Ti2N2O in Cmc21
functional: SevenNet-l3i5 (machine-learned potential)
E_f: -1.86 eV atom⁻¹

Na2Bi2S3Se in No. 44, +1.6% uniaxial strain along [001]
functional: PBE
strain-induced change in total energy: 0.756 meV per atom
uniaxial stress (tension positive): 0.648 GPa

Al3RhN in No. 221
functional: PET-OMat-S (machine-learned potential)
incompressibility: 177 GPa

LuYAl2O6 in No. 123, at 6 GPa
functional: AM05
V/N: 9.6 A^3/atom